monoclinic HfO2 (P21/c), complex of Sr substituting for Hf and Cu at an interstitial site, global-minimum configuration found for each charge state
functional: DFT-r2SCAN
remark: not checked against measurements
relaxation volume at charge +1, Fermi level at the top of the valence band: 20.9 Å3
charge-state +1 relaxation volume, Fermi level pinned to the conduction band edge: 21.8 Å3
formation energy shift per percent of tensile biaxial (001) strain, q = +1, at E_F = E_V: -391 meV/%
dE_f/dε (uniaxial stress ∥ [100], tensile ε > 0, q = +1, E_F = E_VBM): -197 meV/%

monoclinic ZrO2 (P21/c), Sr on Zr's site next to Ti on Zr's site, in its lowest form at each charge
functional: DFT-r2SCAN
remark: not checked against measurements
relaxation volume at charge -2, Fermi level at the top of the valence band: 12.3 Å3
charge-state -2 relaxation volume, Fermi level pinned to the conduction band edge: 12.1 Å3
formation energy shift per percent of tensile biaxial (001) strain, q = -2, at E_F = E_V: -153 meV/%
dE_f/dε (uniaxial stress ∥ [100], tensile ε > 0, q = -2, E_F = E_VBM): -130 meV/%

zinc blende GaAs, Ca at an interstitial site, at the lowest point of the migration energy curve
functional: DFT-HSE06
remark: the same calculation in r2SCAN missed its lab check
relaxation volume at charge +2, Fermi level at the top of the valence band: 28.3 Å3
charge-state +2 relaxation volume, Fermi level pinned to the conduction band edge: 65.8 Å3

Cu2O (Pn-3m), complex of Cl substituting for O and Zn substituting for Cu, global-minimum configuration found for each charge state
functional: DFT-HSE06
remark: not checked against measurements
V_rel (q = 0): 7.7 Å3
lowest (most negative or least positive) strain derivative of the formation energy among defect orientations, (001) biaxial tension, q = 0: -22 meV/%
upper bound over defect orientations of the formation energy change per unit tensile biaxial strain in the (001) plane, defect charge 0: -14 meV/%
minimum ∂E_form/∂ε over orientations, uniaxial tension along [110] with lateral relaxation, charge state 0: -59 meV/%
strain sensitivity of the defect formation energy under [110] uniaxial tensile stress, signed maximum over orientations (q = 0): 44 meV/%

4H-SiC, complex of P substituting for C and vanadium substituting for Si, global-minimum configuration found for each charge state
functional: DFT-HSE06
remark: not checked against measurements
relaxation volume at charge +2, Fermi level at the top of the valence band: 11.3 Å3
charge-state +2 relaxation volume, Fermi level pinned to the conduction band edge: 12.1 Å3
formation energy shift per percent of tensile biaxial (001) strain, q = +2, at E_F = E_V: -501 meV/%
dE_f/dε (uniaxial stress ∥ [100], tensile ε > 0, q = +2, E_F = E_VBM): -198 meV/%

alpha-Al2O3 (R-3c), La on Al's site next to interstitial O, in its lowest form at each charge
functional: DFT-r2SCAN
remark: not checked against measurements
V_rel (q = 0): 27.0 Å3
slope of the defect formation energy versus biaxial strain in the (001) plane (tensile positive) for charge state 0: -881 meV/%
minimum ∂E_form/∂ε over orientations, uniaxial tension along [100] with lateral relaxation, charge state 0: -360 meV/%
strain sensitivity of the defect formation energy under [100] uniaxial tensile stress, signed maximum over orientations (q = 0): -259 meV/%

β-Ga2O3 (C2/m), Fe on Ga's site next to Mg on Ga's site, in its lowest form at each charge
functional: DFT-r2SCAN
remark: not checked against measurements
relaxation volume at charge -1, Fermi level at the top of the valence band: 5.1 Å3
charge-state -1 relaxation volume, Fermi level pinned to the conduction band edge: -2.1 Å3

zircon-type HfSiO4, complex of Al substituting for Si and an O vacancy, global-minimum configuration found for each charge state
functional: DD-r2SCAN
remark: not checked against measurements
V_rel (q = 0): 1.5 Å3

sinoite (Si2N2O), complex of antisite N on the O sublattice and antisite N on the O sublattice, global-minimum configuration found for each charge state
functional: DFT-r2SCAN
remark: not checked against measurements
V_rel (q = 0): 10.8 Å3
slope of the defect formation energy versus biaxial strain in the (001) plane (tensile positive) for charge state 0: -181 meV/%
dE_f/dε (uniaxial stress ∥ [100], tensile ε > 0, q = 0): -27 meV/%

hexagonal La2O3 (P-3m1), complex of F substituting for O and Sr substituting for La, global-minimum configuration found for each charge state
functional: DFT-r2SCAN
remark: not checked against measurements
V_rel (q = 0): 2.7 Å3
slope of the defect formation energy versus biaxial strain in the (001) plane (tensile positive) for charge state 0: -66 meV/%
minimum ∂E_form/∂ε over orientations, uniaxial tension along [100] with lateral relaxation, charge state 0: -21 meV/%
strain sensitivity of the defect formation energy under [100] uniaxial tensile stress, signed maximum over orientations (q = 0): -8 meV/%

TiAlN2 (I41/amd), P at an interstitial site, P replaces N and the displaced N goes off-lattice (lowest-energy site), neighbours 3 Al/3 Ti/2 N
functional: DFT-r2SCAN
remark: rough, from a coarse k-mesh
trace of the relaxation volume tensor: 23.3 Å3

cubic BAs (F-43m), Sb substituting for B, global-minimum configuration found for each charge state
functional: DFT-HSE06
remark: not checked against measurements
relaxation volume at charge +2, Fermi level at the top of the valence band: 25.2 Å3
charge-state +2 relaxation volume, Fermi level pinned to the conduction band edge: 23.1 Å3
formation energy shift per percent of tensile biaxial (001) strain, q = +2, at E_F = E_V: -349 meV/%
dE_f/dε (uniaxial stress ∥ [110], tensile ε > 0, q = +2, E_F = E_VBM): -171 meV/%

wurtzite GaN (P63mc), complex of Sc substituting for Ga and H at an interstitial site, global-minimum configuration found for each charge state
functional: DFT-r2SCAN
remark: not checked against measurements
relaxation volume at charge +1, Fermi level at the top of the valence band: 8.8 Å3
charge-state +1 relaxation volume, Fermi level pinned to the conduction band edge: 14.6 Å3
formation energy shift per percent of tensile biaxial (001) strain, q = +1, at E_F = E_V: -211 meV/%
rate of change of the formation energy with uniaxial-stress tensile strain along [100], q = +1, Fermi energy at the valence band edge, lowest value over orientations: -88 meV/%
upper limit over orientations of the formation energy vs. tensile strain slope, uniaxial stress along [100], charge +1, Fermi energy at the valence band edge: -63 meV/%

cubic Y2O3 (Ia-3), C on O's site next to a vacancy of O, in the lowest form on its migration path
functional: DFT-r2SCAN
remark: a rival form or path lies close; not checked against measurements
relaxation volume at charge -2, Fermi level at the top of the valence band: 11.5 Å3
charge-state -2 relaxation volume, Fermi level pinned to the conduction band edge: 2.8 Å3

zinc blende InP, complex of Mg substituting for In and Si substituting for In, global-minimum configuration found for each charge state
functional: DFT-r2SCAN
V_rel (q = 0): -19.9 Å3
lowest (most negative or least positive) strain derivative of the formation energy among defect orientations, (001) biaxial tension, q = 0: 68 meV/%
upper bound over defect orientations of the formation energy change per unit tensile biaxial strain in the (001) plane, defect charge 0: 81 meV/%
minimum ∂E_form/∂ε over orientations, uniaxial tension along [110] with lateral relaxation, charge state 0: 31 meV/%
strain sensitivity of the defect formation energy under [110] uniaxial tensile stress, signed maximum over orientations (q = 0): 40 meV/%

bcc Nb, In–vacancy pair, at the lowest point of the migration energy curve
functional: DFT-PBEsol
remark: a rival form or path lies close; this method missed its lab check
trace of the relaxation volume tensor: -5.0 Å3